- Al3Nb (space group I4/mmm), 0.2 at.% excess Al, D022 structure: PBEsol + transition-state theory with r2SCAN vibrations (remark: the same calculation in r2SCAN missed its lab check on diffusion in compounds; leaves out a mechanism that could be faster; a lower path may exist) local Arrhenius slope −k$_{B}$ ∂ln D/∂(1/T) at 300 °C for net-transport, non-tracer D of Nb within the basal plane 4.36 eV, base-10 logarithm of the in-plane (basal) diffusion coefficient of Nb for net transport rather than tracer motion, in cm²/s, at 100 °C -60.7, base-10 logarithm of the in-plane (basal) diffusion coefficient of Nb for net transport rather than tracer motion, in cm²/s, at 300 °C -40.2, base-10 logarithm of the in-plane (basal) diffusion coefficient of Nb for net transport rather than tracer motion, in cm²/s, at 400 °C -34.5
- NbSi$_{2}$ (space group P6$_{2}$22, no. 180), 0.2 at% Si above stoichiometry: r2SCAN + transition-state theory with r2SCAN vibrations (remark: this method missed its lab check on diffusion in compounds; a lower path may exist) E$_{a}$(Nb, ∥ c, 300 °C) for net transport, non-tracer 3.98 eV, log10 of the mass-transport (non-tracer) diffusion coefficient of Nb along the c axis in cm²/s at 100 °C -57.5, log10 of the mass-transport (non-tracer) diffusion coefficient of Nb along the c axis in cm²/s at 300 °C -38.6, log10 of the mass-transport (non-tracer) diffusion coefficient of Nb along the c axis in cm²/s at 400 °C -33.4, frequency factor D$_{0}$ for net transport of niobium along c, as distinct from tracer diffusion 0.0002 cm²/s, activation volume of the non-tracer, net-transport diffusivity of Nb in the [001] direction 1.13 atomic volumes